Computed values

formula, symmetry, case, theory, remark, result
AlCuMo₃Nb₃, "Pmm2, no. 25", -, DFT (PBEsol), doubtful, ρ(300 K) 104 μΩ·cm
SnSi5, I-4m2, at 1.5 GPa, BEEF-vdW, -, theoretical direct band gap 0.427 eV
Al₄InSb₅, "I-4m2, no. 119", -1.6% equibiaxial strain in (001), HSE03, -, theoretical direct band gap 1.560 eV
NiCaC, "P4₂/mmc, no. 131", -, vdW-DF-cx, -, density of electronic states g(E) within roughly 0.4 eV on either side of the Fermi level 0.449 states/eV per atom